Simulation summary

- gaseous RhH(acac)(CH3), acac: acetylacetonate: ωB97X-D3(BJ) net dipole moment 2.60 D
- an isolated pair of neutral C and Ta atoms, lowest electronic state found, positive if the Ta end is positive: scalar-relativistic r2SCAN permanent dipole moment (PDM) at R = 0.2 Å 0.47 D, permanent dipole moment (PDM) at R = 0.25 Å 1.14 D, permanent dipole moment (PDM) at R = 0.3 Å 1.25 D, permanent dipole moment (PDM) at R = 0.35 Å 1.09 D, permanent dipole moment (PDM) at R = 0.4 Å 0.75 D, permanent dipole moment (PDM) at R = 0.45 Å 0.58 D